Simulation summary

Zr2CB in P-3m1, no. 164 was studied in DFT (PBEsol), where its elastic stiffness constant C13 equals 155.4 GPa, its elastic stiffness constant C33 equals 287.4 GPa, its elastic stiffness constant C44 equals 177.6 GPa, its directionally averaged bare plasma frequency equals 4.933 eV, its Drude plasma frequency for light polarized in the basal plane equals 3.925 eV and its c-axis Drude plasma frequency equals 6.496 eV.

AlB2-type ScB2 in P6/mmm (at 15 GPa) was studied in DFT (PBEsol), where its a-axis lattice constant equals 3.067 angstrom, its lattice constant c equals 3.397 angstrom, its calculated density equals 3.995 g/cm^3, its average nearest-neighbour interatomic distance equals 1.998 angstrom, its d_min(B–first shell) equals 1.771 angstrom and its maximum distance from B to its first-shell neighbors equals 1.771 angstrom. Measurements on ScB2 (AlB2 type, P6/mmm) at ambient pressure find a = 3.146, c = 3.517 Å. Measurements on ScB2 (P6/mmm) at ambient pressure find a density of 3.65 g/cm³.